DFT results

Calculations on Ta substituting for Hf (4-fold site) in Hf2Ti6C5 (Cm) (1 in 4) with vdW-DF3-opt2 yield a density of electronic states g(E) within roughly 0.4 eV on either side of the Fermi level of 0.474 states/eV per atom. Calculations on Ta substituting for Nb in Ba3Nb2S7 (I4/mmm) (1 in 4) with r²SCAN+SOC yield a density of electronic states g(E) within roughly 0.4 eV on either side of the Fermi level of 0.258 states/eV per atom. Calculations on platinum substituting for gold (site 1 of 3) in Ba₃Au₄ (R3̄) (1/16 substitution) with vdW-DF3-opt1 yield a density of electronic states g(E) within roughly 0.4 eV on either side of the Fermi level of 0.517 states/eV per atom. With rMS-RPBEl, we obtain for Nb₄AuSiC₂ (P6̄m2) a density of electronic states g(E) within roughly 0.4 eV on either side of the Fermi level of 0.472 states/eV per atom.